Task: estimate the rev-vdW-DF2 result for orthorhombic MgAgZn₂S₄ [Ama2] (remark: doubtful: it includes the strain energy of another functional's geometry).
Answer: ΔH_f -0.8 eV per atom

Q: What does HSE06 hybrid DFT give for orthorhombic Cs₂TiBr₄I₂ [Immm]?
A: The ΔH_f is -1.6 eV per atom.

Q: What does GGA-PBEsol give for LiGaCl4 [I-4]?
A: The ΔH_f is -1.4 eV per atom.

Task: estimate the r2SCAN+rVV10 result for ScCoBC [Pm] (Pm order with 33% unlike pairs).
Answer: ΔH_f -0.4 eV per atom

Q: What does r2SCAN meta-GGA give for monoclinic ZrTiSn₂S₈ [C2/m]?
A: The ΔH_f is -1.0 eV per atom.

Task: estimate the HSE06 hybrid DFT result for tetragonal Sc₂PtGa [P4/mmm] (remark: doubtful: it includes the strain energy of another functional's geometry).
Answer: ΔH_f -1.0 eV per atom

Task: estimate the MACE-MPA-0 (machine-learned potential) result for FeCoPt [P63/mmc].
Answer: ΔH_f -0.1 eV per atom

Q: What does GGA-PBEsol give for monoclinic La₃GeS₂ [C2/m] (C2/m-ordered)?
A: The ΔH_f is -1.8 eV per atom.

Q: What does OFR2 give for rhombohedral Zr₅Al₂C₂N [R3̄m] (remark: doubtful: it includes the strain energy of another functional's geometry)?
A: The ΔH_f is -1.0 eV per atom.

Q: What does OFR2 give for cubic CsNa₂As [Fm3̄m]?
A: The ΔH_f is -0.3 eV per atom.

Q: What does r2SCAN meta-GGA give for BaCa2Zn2CdSn [R3m]?
A: The ΔH_f is -0.4 eV per atom.

Task: estimate the HSE06 hybrid DFT result for Ta2C [I4/mcm].
Answer: ΔH_f -0.2 eV per atom
In experiments on Ta2C (cph metal sublattice), the formation enthalpy is -210 kJ/mol (298 K).